Calculated properties

We ran PBE0-D3(BJ) on the gas-phase reaction BCl2(OMe) → BCl2 + OMe and found that its initial-state B-O bond length for the ligand that is lost is 1.332 Å, its cumulative Wiberg-Mayer bond order of the leaving ligand to the remaining fragment is 1.20, its relaxed force constant of the dissociating bond is 689 N/m, its QTAIM charge of the leaving ligand in the reactant is -0.77 e and its unrelaxed electronic dissociation energy is 573 kJ mol⁻¹.